First-principles data

| Compound | Theory | Remark | Result |
|---|---|---|---|
| Si diffusion along the Σ13 (510)[001] symmetric tilt grain boundary in fcc Al | r2SCAN | this method missed its lab check | energy of the substitutional Si above the most stable state of Si there 0.00 eV; energy of the pair of substitutional Si and a vacancy on Al sites above the most stable state of Si there 0.22 eV; energy of the Si interstitial or interstitialcy above the most stable state of Si there 0.14 eV |
| boundary diffusion of Si along the Σ5 (001) TGB in face-centered cubic Ir | PBEsol | the same calculation in r2SCAN missed its lab check | energy of the substitutional Si above the most stable state of Si there 0.00 eV; energy of the pair of substitutional Si and a vacancy on Ir sites above the most stable state of Si there 1.15 eV; energy of the Si interstitial or interstitialcy above the most stable state of Si there 1.00 eV |